Calculated properties

[r²SCAN] K₂BiPaO₆ (Pm3̄m): energy of formation = -2.32 eV per atom
[r2SCAN+rVV10] WTeSe (P6̄m2): energy of formation = -0.30 eV per atom
[r²SCAN] Li₂BaMgTe₃ (C2/m): energy of formation = -1.38 eV per atom
[r²SCAN] CsTaO₃ (Pbcm): energy of formation = -2.69 eV per atom
[r²SCAN] Ag₂GaAl₂C (P3̄): energy of formation = 0.04 eV per atom
[r²SCAN] BaPdSnSe₄ (I4/mcm): energy of formation = -0.48 eV per atom
[r2SCAN+rVV10] Na₃Mo₃Sb₂As (P2₁/m), spin-restricted: energy of formation = -0.31 eV per atom
[r²SCAN] Zr₃Pd₆In (P4/mmm): energy of formation = -0.74 eV per atom
[GGA-PBEsol] Zr₇C₂N₆ (P4₃32): energy of formation = -1.53 eV per atom
[r²SCAN] ordered CdGeAs₀.₅P₁.₅ (C2): energy of formation = -0.16 eV per atom
[r²SCAN] Co₅Ge (C2/m): energy of formation = 0.04 eV per atom
[r²SCAN] NbNi2Pd (P21/m): energy of formation = -0.28 eV per atom
[HSEsol] Na₂Ge₂O₅ (P2₁/c): energy of formation = -1.85 eV per atom
[r²SCAN] MnCo (P4/mmm): energy of formation = -0.14 eV per atom
[r2SCAN+rVV10] PdAlTe₂ (P2/m): energy of formation = -0.43 eV per atom
[r²SCAN] La₄SnSb₂ (I4̄2d): energy of formation = -1.20 eV per atom
[r²SCAN] Nb₄RuPt₃ (I4/mmm): energy of formation = -0.58 eV per atom
[r²SCAN] Ti₃TaSiB₇ (Cmcm): energy of formation = -0.97 eV per atom
[r²SCAN] TlLaW₂O₈ (P2): energy of formation = -2.55 eV per atom
[r²SCAN] LiHf2ZrOs2Ir3Al2Si (Imm2): energy of formation = -0.82 eV per atom
[r²SCAN] Ba₃IrC (Pmmm): energy of formation = -0.16 eV per atom
[r2SCANh] AgMg₂₃W₇TcO₄₈ (P1): energy of formation = -2.59 eV per atom
[r2SCAN+U] TiV9O25 (P21/m): energy of formation = -2.29 eV per atom
[r2SCAN+rVV10] PuGeO₄ (I4₁/a): energy of formation = -2.71 eV per atom
[r²SCAN] Cs18Ti4O17 (P21/c): energy of formation = -2.12 eV per atom
[r2SCAN+rVV10] BeZrTe (Cmcm): energy of formation = -0.76 eV per atom
[r2SCAN+rVV10] La₃AsTe₃ (P2₁3): energy of formation = -1.85 eV per atom
[r2SCANh] Sc₂Hf₃Co₃Cu₂Sn₂Sb₃ (Imm2): energy of formation = -0.59 eV per atom
[r²SCAN] Sc₄Ta₂C₅ (P3̄m1): energy of formation = -0.72 eV per atom
[r²SCAN] Sr₄MgTe₅ (I4): energy of formation = -1.79 eV per atom
[GGA-PBEsol] Hf₃Ti₂N₆ (R3̄m): energy of formation = -1.69 eV per atom
[r²SCAN] InRe₃N₆ (P6₃/mcm): energy of formation = -0.15 eV per atom